First-principles data

Compound	Space group	Functional	Result
Ge1 Pt1 Si2 Sr1	I4mm	DFT-r2SCAN	mean Bader effective charge Q_B of Sr 1.40 e; mean Bader effective charge Q_B of Pt -1.78 e; mean Bader effective charge Q_B of Ge -0.43 e; mean Bader effective charge Q_B of Si 0.41 e
AuNbS2	P-6m2	DFT-r2SCAN	450 nm reflectance 32 %; 550 nm reflectance 38 %; 633 nm reflectance 45 %; 650 nm reflectance 46 %